First-principles data

HSE gives scheelite SrWO4 in I4_1/a a computed band gap of 5.95 eV. HSE predicts that monoclinic AuInGeSe2S2 in C2 (uniaxial [100] strain of +1.6%, laterally clamped) has a computed band gap of 1.74 eV. HSE gives full-Heusler Co2FeGe a computed band gap of 0.00 eV. M05-2X predicts that tetragonal GaBP2 in P-4m2 has a computed band gap of 3.65 eV. SOGGA predicts that Sr2HfPtO6 in C2/m (at 5 GPa) has a computed band gap of 1.83 eV. WC gives tetragonal CaAgTe2 in P4/mmm a computed band gap of 0.00 eV. SOGGA11 predicts that tetragonal MgMn2Al5 in I4/mmm has a computed band gap of 0.00 eV. MS-PBEl predicts that rhombohedral HfMo2C2 in R-3m has a computed band gap of 0.00 eV. SCAN+rVV10 gives rhombohedral ScAuSe2 in R-3m a computed band gap of 0.58 eV. GGA-PBEsol predicts that trigonal BaGe4O9 in P321 ((11-20) plane strained biaxially by +0.8%) has a computed band gap of 3.26 eV. BEEF-vdW gives tetragonal Sn13C in I-4m2 a computed band gap of 0.00 eV. r²SCAN gives hexagonal Ti3Cu4SiGe in P-6 a computed band gap of 0.00 eV.